Calculations on ScInSnF6 (space group P3m1) with r²SCAN+rVV10 shifted to the HSE06 gap yield a n$_∞$ of 1.79, a high-frequency relative permittivity of 3.20, a 589 nm refractive index of 1.84, a long-wavelength refractive-index anisotropy of 0.064, a birefringence at 589 nm of 0.073 and an Abbe value of 20.
Calculations on CdLi$_2$Se$_4$Zr (space group P2/m, no. 10) with r²SCAN shifted to the HSE06 gap yield a n$_∞$ of 2.87, a high-frequency relative permittivity of 8.23, a 589 nm refractive index of 3.39, a long-wavelength refractive-index anisotropy of 0.293, a birefringence at 589 nm of 0.629 and a direct absorption onset at α = 1 μm⁻¹ of 1.37 eV.